DFT results

* orthorhombic barium copper tin sulfide [Ama2]: HSE06 calculated band gap 2.03 eV; vs lab value: BaCu2SnS4 (phase not stated): band gap 2.0 eV (approximate experimental value)
* monoclinic Rb₃CuC₄ [C2/m]: HSE06 calculated band gap 3.50 eV
* ZrCo3B2 [R-3m]: PBE calculated band gap 0.00 eV
* orthorhombic Pt₅Al₃ [Pbam]: PBE calculated band gap 0.00 eV
* VF4 [P21/c]: r2SCANh calculated band gap 3.07 eV
* cubic caesium auride oxide [Pm3̄m]: r2SCANh calculated band gap 0.66 eV
* rhombohedral zinc hexafluorostannate [R3̄]: PBE0 calculated band gap 7.11 eV
* orthorhombic LaV₂Ru₂Be [Cmcm]: r2SCAN+rVV10 calculated band gap 0.00 eV
* tetragonal strontium gallium sulfide [I4̄]: r2SCAN+rVV10 calculated band gap 3.35 eV; vs lab value: SrGa2S4 (orthorhombic, Fddd): band gap 4.4 eV
* orthorhombic Cs₂AgNbS₄ [Fddd]: HSE06 calculated band gap 3.18 eV
* rhombohedral KRuO₃ [R3̄]: HSE06 calculated band gap 2.20 eV
* hexagonal Hf₄Re₅Be₃ [P6₃/mmc]: r2SCAN calculated band gap 0.00 eV
* orthorhombic BaCu₂P₄ [Fddd]: HSE06 calculated band gap 0.00 eV
* KHgCd [Imm2]: r2SCAN calculated band gap 0.00 eV
* BaFe2As2 [I4/mmm]: HSE06 calculated band gap 0.27 eV; vs lab value: BaFe2As2 (phase not stated): band gap 0 eV (a metal, no gap)
* triclinic (PHF₂)(PF₃) [P1]: HSE06 calculated band gap 5.21 eV